{"compound": "RuZn3", "space_group": "I4/mmm", "method": "rev-vdW-DF2", "d_min(Ru-Zn) [angstrom]": 2.615, "nearest-neighbor Zn-Zn distance [angstrom]": 2.655}